Computed values

## h-BN (space group P63/mmc), vacancy of B next to a vacancy of N, at the measured lattice, charge -1, spin 1/2, about C2v symmetry, nucleus: B with 3 N at 1.44 to 1.47 Å, 3.81 Å from the atom with the most spin, mean of 2 alike
DFT-HSE06 results
remark: in a test radical the isotropic part was over 25% off the all-electron value
isotropic hyperfine parameter a for ¹¹B: 5.81 MHz
A$_{dip}$(¹¹B) (A∥ = A$_{iso}$ + 2A_dip): 0.72 MHz

## alpha-quartz silicon dioxide, germanium substitutional on silicon paired with a boron substitutional on silicon, charge 0, spin 1/2, about C1 symmetry, nucleus: B with 3 O at 1.37 Å, part of the defect, 2.31 Å from the atom with the most spin
r2SCAN on HSE06 geometries results
remark: in a test radical the isotropic part was over 25% off the all-electron value
isotropic hyperfine parameter a for ¹¹B: -0.73 MHz
A$_{dip}$(¹¹B) (A∥ = A$_{iso}$ + 2A_dip): 1.40 MHz

## c-silicon, substitutional sulfur atom paired with a substitutional boron atom, charge 0, spin 1/2, about C3v symmetry, nucleus: B with 3 Si at 2.02 Å, part of the defect and with the most spin
DD-PBE0 on HSE06 geometries results
remark: probably depends on the cell's size
isotropic hyperfine parameter a for ¹¹B: 25.2 MHz
A$_{dip}$(¹¹B) (A∥ = A$_{iso}$ + 2A_dip): 12.7 MHz
boron-11 quadrupole coupling constant (QCC): 3.22 MHz
Voronoi atomic spin population ρ: 0.242 electrons

## zinc blende SiGe, silicon monovacancy paired with a boron substitutional on germanium, an ordered alloy, charge 0, spin 1/2, about Cs symmetry, nucleus: B with 3 Si at 2.03 Å, part of the defect, 4.38 Å from the atom with the most spin
r2SCAN on HSE06 geometries results
remark: in a test radical the isotropic part was over 25% off the all-electron value
isotropic hyperfine parameter a for ¹¹B: 0.36 MHz
A$_{dip}$(¹¹B) (A∥ = A$_{iso}$ + 2A_dip): 0.72 MHz

## 4H-silicon carbide, hydrogen interstitial paired with a boron substitutional on silicon, 4H polytype, charge -1, spin 1/2, on the hexagonal site of Si, about C3v symmetry, nucleus: B with 3 C at 1.66 to 1.67 Å and 1 H at 1.71 Å, part of the defect and with the most spin
DD-PBE0 on HSE06 geometries results
isotropic hyperfine parameter a for ¹¹B: 47.7 MHz
A$_{dip}$(¹¹B) (A∥ = A$_{iso}$ + 2A_dip): 23.2 MHz
boron-11 quadrupole coupling constant (QCC): 1.66 MHz
Voronoi atomic spin population ρ: 0.316 electrons

## β-silicon nitride, phosphorus substitutional on silicon paired with a boron substitutional on silicon, charge +1, spin 1/2, about C1 symmetry, nucleus: B with 4 N at 1.56 to 1.71 Å, part of the defect, 1.71 Å from the atom with the most spin
DD-PBE0 on HSE06 geometries results
isotropic hyperfine parameter a for ¹¹B: -14.7 MHz
A$_{dip}$(¹¹B) (A∥ = A$_{iso}$ + 2A_dip): 1.77 MHz
Voronoi atomic spin population ρ: -0.011 electrons